## rhombohedral MoSeTe in No. 160
r2SCAN+D3(BJ) results
mean electron effective mass: 0.59 m_e